Calculations on a neutral phosphorus-on-boron antisite (P_B) (next to 3 P and 1 Sb) in B₃PSb₂ (space group P3m1, no. 156) (biaxially strained by +1% in the (0001) plane ({111} in cubic notation), cell of 54 atoms) with HSE06@PBE yield a calculated widest band gap in the vicinity of the Fermi level of 0.640 eV and a calculated E_LUMO − E_HOMO of 0.640 eV.